- wurtzite boron phosphide, uniaxial ε_[11-20] = +3%, ε⊥ = 0: r²SCAN calculated electronic band gap 0.9 eV [experimental value: unstrained BP (adamantine, F-43m): band gap 2.0 eV (300 K)]
- Mo4SiCN2 (Pmm2): HISS calculated electronic band gap 0.0 eV